First-principles data

crystal & space group & method & result \\
\hline
ordered YGa$_{0.5}$Al$_{0.5}$ & Fm-3m & r2SCAN meta-GGA & electronic DOS at the Fermi energy 0.37 per eV per atom \\
SrCa$_2$ZnN & P4/mmm & r2SCAN+rVV10 & Ca NQCC (absolute value) 9.84 MHz; highest zero-field quadrupole resonance frequency of the Ca nuclei 2.11 MHz; main component V$_{zz}$ of the EFG tensor at Zn 1.26 ×10²¹ V/m²; electric field gradient asymmetry η at the zinc nucleus 0.00; Zn NQCC (absolute value) 3.72 MHz; highest zero-field quadrupole resonance frequency of the Zn nuclei 1.12 MHz \\
Cs2AcBiS4 & P2/m & r2SCAN shifted to the HSE06 gap + SOC & refractive index extrapolated to infinite wavelength 2.44; optical dielectric constant 5.95; real part of the complex refractive index at 589 nm 2.72; double refraction at long wavelengths 0.177; birefringence at 589 nm 0.300; photon energy hν at the 1 per micron onset of direct absorption 2.45 eV \\
C$_{14}$H$_{10}$O$_4$ & P2/c & r2SCAN+rVV10 shifted to the HSE06 gap & photon energy hν at the 1 per micron onset of direct absorption 3.70 eV; theoretical excess of the optical onset over the energy gap 0.45 eV; photon energy hν at the 10 per micron onset of direct absorption 4.68 eV; linear absorption coefficient (direct transitions, 589 nm) 0.00 per μm; photovoltaic efficiency limit of a 0.5 μm film from direct optical transitions 0.5 % \\
InUBr$_6$ & R-3 & r2SCAN+U & E$_{form}$ -1.25 eV atom⁻¹ \\
La$_6$Ir$_3$In & P2$_1$/m & r2SCAN meta-GGA & total DOS at the Fermi energy calculated with SOC 0.64 per eV per atom \\
Y$_2$CrZnC & P4/mmm & r2SCAN meta-GGA & NN Cr–C separation 1.94 Å; NN Y–C separation 2.50 Å; NN Y–Zn separation 3.16 Å \\
V$_3$Fe$_4$Zn & R-3m & r2SCAN meta-GGA & rigidity modulus 77.5 GPa; Young's modulus 193 GPa; Poisson's ratio (μ) 0.25; ρ$_{calc}$ 7.27 g/cc; bulk modulus (K) 128 GPa; universal anisotropy 0.55 \\
zinc thiogallate & P-42m & r2SCAN meta-GGA & pressure coefficient of the band gap dE_g/dP 79.0 meV/GPa; theoretical V(dE_g/dV) -4.58 eV; theoretical direct band gap deformation potential ∂E$_g$,dir/∂ln V -4.58 eV; bulk modulus (K) 58.0 GPa \\
SrCaAl & Cmcm & r2SCAN meta-GGA & intraband plasma frequency 2.77 eV; rms band velocity at the Fermi level 4.06 ×10⁵ m/s; ρλ 30.1 ×10⁻¹⁶ Ω m²; smallest intraband plasma frequency 2.25 eV; maximum plasma frequency 3.32 eV; ρ$_{0λ}$ along the best axis 21.4 ×10⁻¹⁶ Ω m² \\
PdSn & Pnma & r2SCAN meta-GGA & NN Pd–Sn separation 2.66 Å \\
CaY$_2$As$_2$ & P4/mbm & r2SCAN meta-GGA & optical absorption per unit volume of a small spherical particle in water between 400 and 700 nm 13 μm²/μm³; optical absorption per unit volume of a small spherical particle in water between 700 and 1350 nm 6.3 μm²/μm³ \\
Tl$_2$AgRhF$_6$ & Fm-3m & HSE06 hybrid DFT & theoretical minimum vertical gap between the valence and conduction bands 3.25 eV; theoretical band-gap energy (incl. SOC) 3.16 eV; theoretical minimum direct band gap with spin-orbit coupling 3.16 eV \\
Lu$_2$O$_2$ICl & C2/m & r2SCAN+rVV10 & ΔE$_{hull}$ 27 meV per atom; E$_{coh}$ 6.12 eV atom⁻¹; ρ$_{calc}$ 6.77 g/cc; spin-orbit-corrected formation energy per atom -3.167 eV atom⁻¹ \\
Ca2Ag4Zn3Al & P-4m2 & r2SCAN meta-GGA & elastic constant C$_{11}$ 64.6 GPa; elastic constant C$_{12}$ 62.3 GPa; elastic constant C$_{13}$ 64.9 GPa; elastic constant C$_{33}$ 95.4 GPa; elastic constant C$_{44}$ 24.6 GPa; elastic constant C$_{66}$ 22.9 GPa \\
Mg$_2$In$_3$TiS$_8$ & R-3m & r2SCAN meta-GGA & in-plane (ab) electron effective mass 1.6 m0; conduction-band effective mass along c 0.52 m0 \\
RaPu(PO4)2 & C2/c & r2SCAN+U & net magnetization 0.33 Bohr magnetons per atom \\
La2MgRh4Ga3 & P-4m2 & r2SCAN meta-GGA & electronic DOS at the Fermi energy 0.43 per eV per atom \\
CuAuSn$_2$Se$_4$ & Fmm2 & r2SCAN+rVV10 & perceptual lightness L* 68; CIELAB a* -4; yellowness (b*) 2; colour coordinate C* (CIELAB) 5 \\
CrP$_4$O$_{11}$ & P-1 & r2SCAN+U & average volume per atom 13.1 A^3/atom \\
Y$_3$Ir$_2$Ge$_3$ & Cmcm & r2SCAN meta-GGA & ε$_1$ at 633 nm 2.3; absorptive part ε$_2$ of the complex permittivity for 633 nm light 14 \\
CsRb$_4$K$_3$F$_8$ & R-3m & r2SCAN meta-GGA & hole effective mass m$_h$* in the (001) plane 3.0 m0; hole effective mass along c 3.1 m0 \\
CaAuF$_6$ & P-1 & r2SCAN meta-GGA & Au-projected spin moment magnitude from a calculation with spin-orbit coupling 0.36 μ_B \\
Y$_2$Sc$_2$Si$_2$O & I4/mmm & r2SCAN meta-GGA & relative change in magnetic moment per unit volumetric strain, (dM/M)/(dV/V) 0.40; bulk modulus (K) 98.4 GPa \\
Hf$_2$ZrAuN & P4/mmm & r2SCAN meta-GGA & reflectance at 450 nm 54 %; reflectance at 550 nm 53 %; reflectance at 633 nm 49 %; reflectance at 650 nm 49 % \\
Cs$_2$RbNbBr$_8$ & P2/m & r2SCAN+rVV10 & m*$_{DOS}$ (electrons) 6.4 m0; effective conduction band density of states (300 K) 4.1e+20 cm⁻³; energy of the next conduction band above the lowest one 0.01 eV; m$_h$* 4.8 m0; effective hole mass for density of states calculations 5.4 m0; VB effective density of states at 300 K 3.2e+20 cm⁻³ \\
C$_{12}$H$_8$F$_3$N$_3$O & P-1 & r2SCAN+rVV10 & 2p orbital population per N atom (occupied states) 3.5; VBM-referenced center of mass of the occupied N 2p partial DOS -4.60 eV; 2p orbital population per F atom (occupied states) 5.1; VBM-referenced center of mass of the occupied F 2p partial DOS -6.31 eV \\
FrBaTaS4 & P21/m & HSE06 hybrid DFT & theoretical minimum vertical gap between the valence and conduction bands 3.65 eV; theoretical band-gap energy (incl. SOC) 3.56 eV; theoretical minimum direct band gap with spin-orbit coupling 3.63 eV \\
manganese phosphorus trisulfide & C2/m & r2SCAN+rVV10 & in-plane electron mass 0.83 m0; m*$_{DOS}$ (electrons) 2.6 m0; effective conduction band density of states (300 K) 1e+20 cm⁻³; energy separation to the next conduction band of the same spin 0.53 eV; m$_h$* 2.2 m0; in-plane hole effective mass m*$_h$,∥ 2.6 m0 \\
NiRh$_4$Ir$_7$ & P-1 & r2SCAN meta-GGA & ⟨V$_{Bader}$⟩(Ni) 9.6 Å³; ⟨V$_{Bader}$⟩(Rh) 13.2 Å³; ⟨V$_{Bader}$⟩(Ir) 14.8 Å³ \\
ScPdCuZn & F-43m & r2SCAN meta-GGA & 3d orbital population per Sc atom (occupied states) 2.0; E$_F$-referenced center of mass of the occupied Sc 3d partial DOS -2.41 eV; 4d orbital population per Pd atom (occupied states) 9.4; E$_F$-referenced center of mass of the occupied Pd 4d partial DOS -3.51 eV; 3d orbital population per Cu atom (occupied states) 9.7; E$_F$-referenced center of mass of the occupied Cu 3d partial DOS -3.25 eV \\
Sr$_3$LaFe$_2$Ta$_2$O$_{12}$ & P1 & r2SCAN+U & Pugh's ratio B/G 2.27; longitudinal elastic wave velocity (v$_l$) 6.08 km/s; S-wave velocity V$_S$ 3.20 km/s; average sound velocity 3.58 km/s; Debye temperature 456 K; minimum lattice thermal conductivity κ$_{min}$ 1.3 W/m·K \\